Simulation summary

A (110)-oriented surface of Ba$_{2}$HfZrN$_{4}$ in I$\bar{4}$ was studied in r²SCAN, where its specific surface energy equals 1.36 J/m2.
A (21$\bar{3}$0)-oriented surface of Hf$_{5}$Si$_{3}$B in P6$_{3}$/mcm was studied in r²SCAN, where its specific surface energy equals 2.15 J/m2.
Within r²SCAN, the (110) surface of Ruddlesden-Popper Sr2TiO4 in I4/mmm is found to have a specific surface energy of 1.00 J/m2.
The (0001) surface of Hf4Zr5N10 in P63/mmc was studied in r²SCAN, where its specific surface energy equals 0.30 J/m2.
A (001)-oriented surface of La$_{2}$BC in C2/m was studied in r²SCAN, where its specific surface energy equals 0.42 J/m2.
Within r2SCAN+D4, the (001) surface of Nb2Sb3S4 in Pm is found to have a specific surface energy of 0.23 J/m2.
Within DFT-LDA, a (111)-oriented surface of Sr$_{4}$PtBO$_{3}$N in P4/nmm is found to have a specific surface energy of 0.77 J/m2.
A (100)-oriented surface of Zn$_{3}$BeTe$_{4}$ in Pmn2$_{1}$ was studied in r2SCAN+rVV10, where its specific surface energy equals 0.42 J/m2.